Calculated properties

| Compound | Symmetry | System | observed | Functional | Polycrystalline longitudinal sound velocity [km s⁻¹] | Transverse acoustic velocity v<sub>T</sub> in polycrystalline form [km s⁻¹] | Θ<sub>D</sub> (elastic) [K] |
|---|---|---|---|---|---|---|---|
| MoRu2Al | Fm-3m | - | - | MACE-MPA-0 (machine-learned potential) | 6.243 | 2.769 | 383.4 |
| fcc CoH | - | - | - | PET-OMat-S (machine-learned potential) | 6.800 | 3.900 | 697.6 |
| orthorhombic GeSi<sub>11</sub> | Pmm2, No. 25 | - | - | optB88-vdW | 8.168 | 4.990 | 597.9 |
| rock-salt SnTe | Fm-3m, No. 225 | - | longitudinal speed of sound = 3250 m/s (ultrasonic pulse echo), transverse speed of sound = 1838 m/s, or 1.838 km/s, Debye temperature = 184 K (from elastic constants, ultrasonic pulse echo) | PET-OMAD-S (machine-learned potential) | 3.313 | 1.813 | 191.7 |
| galena (PbS) | - | - | longitudinal speed of sound = 3450 m/s (300 K, ultrasonic pulse-echo), transverse speed of sound = 1840 m/s, or 1.84 km/s (cubic, 298 K), Debye temperature = 227 K (cubic, single crystal) | DFT (LDA) | 3.679 | 2.060 | 235.1 |
| cubic chromium carbide (CrC) | Fm-3m, No. 225 | - | - | PET-OMat-S (machine-learned potential) | 9.108 | 5.317 | 862.9 |
| Ta4AlTe4Se4 | F-43m | - | - | PET-MAD-S 1.6 (machine-learned potential) | 3.141 | 1.471 | 167.1 |
| ScSe | Fm-3m | on the lattice of YSe | - | PET-OMat-S (machine-learned potential) | 3.868 | 2.104 | 242.3 |